Calculated properties

[PET-OMAD-S+D3(BJ) (machine-learned potential)] BiSbS3 (P21/m), sheet, 2 layers: cleaving energy = 0.57 J/m2
[PET-OMat-S+D3(BJ) (machine-learned potential)] BiSbSeTe2 (P2/m, No. 10), two-dimensional crystal, 2 ML: cleaving energy = 0.40 J/m2
[DFT (LDA)] TiSnS4 (P2/m, No. 10), two-dimensional crystal, 2 ML: cleaving energy = 0.30 J/m2
[MACE-MPA-0+D3(BJ) (machine-learned potential)] Hf2ZrS6 (C2/m, No. 12), two-dimensional crystal, 1 ML: cleaving energy = 0.41 J/m2